Formula  Symmetry  Case  Functional  Remark  Surface energy [J/m^2]
monoclinic Mg<sub>2</sub>Y<sub>6</sub>C  C2/m  (0 0 1) face, slab thickness = 11.4 Å  GGA-PBEsol  -  1.01
orthorhombic SrLaCo  Cmcm  (0 0 1) face, slab thickness = 5.9 Å  GGA-PBEsol  -  0.56
tetragonal MgAgZn<sub>2</sub>  I-4m2  (1 0 0) face, slab thickness = 4.1 Å  HISS  doubtful: it includes the strain energy of another functional's geometry  0.83
BaCrS2  P4/nmm  (100) surface, 9.1 Å film  r²SCAN  doubtful: it includes the strain energy of another functional's geometry  0.63
MgTiN2  R-3m  (10-10) surface, 3.5 Å film  r²SCAN  -  2.43
orthorhombic Ru<sub>3</sub>Ga<sub>2</sub>Al  Cmmm  (0 1 0) face, slab thickness = 6.3 Å  DFT-LDA  doubtful: it includes the strain energy of another functional's geometry  2.15
cubic Sc<sub>6</sub>In<sub>2</sub>O  Fm-3m  (1 1 1) face, slab thickness = 20.5 Å  HSE  doubtful: it includes the strain energy of another functional's geometry  1.22
Ni2AuIn  I-4m2  (100) surface, 3.8 Å film  r²SCAN  -  1.31
orthorhombic Au<sub>2</sub>Ag  Pnma  (1 0 0) face, slab thickness = 8.7 Å  r²SCAN  -  1.11
MnP-type PdSi  Pnma  (1 1 0) face, slab thickness = 5.8 Å  GGA-PBEsol  -  1.61
monoclinic Sm<sub>3</sub>SbO<sub>3</sub>  C2/m  (1 0 0) face, slab thickness = 11.9 Å  PET-OMat-S (machine-learned potential)  -  0.58
monoclinic Mg<sub>2</sub>La<sub>8</sub>In  C2/m  (0 0 1) face, slab thickness = 15.2 Å  r2SCAN+SOC  doubtful: it includes the strain energy of another functional's geometry  0.92